First-principles data

CsMg2P3O10 (Pbcn, #60); r²SCAN; stiffness coefficient c11 101 GPa; stiffness coefficient c12 37.9 GPa; stiffness coefficient c13 50.6 GPa; stiffness coefficient c22 55.5 GPa; stiffness coefficient c23 48.9 GPa; stiffness coefficient c33 98.5 GPa
C10H11NO4 (P-1, #2); r2SCAN+rVV10; 2p-projected electron count per N site in the occupied bands 1.9; VBM-referenced center of mass of the occupied N 2p partial DOS -7.20 eV
Sr3LaBi4Cu2O12 (P1, #1); r2SCAN+U+rVV10; net spin moment 0.00 μB per atom
Na2YPaS4 (P2/m); HSE06; calculated band gap 0.00 eV